Calculations on a vacant O site in monoclinic hafnium oxide (on the O site with 4 Hf neighbours at a mean 2.20 Å, net spin 1 μB at charge -1 and 2 μB at charge -2) with HSE06 (remark: the spin is unsure; from an extrapolated curve; such barriers missed their lab check, and real ones can be far lower) yield a classical capture barrier from the configuration-coordinate curves (electron capture at charge -1) of 0.14 eV and a Marcus capture barrier (electron capture at charge -1) of 0.14 eV.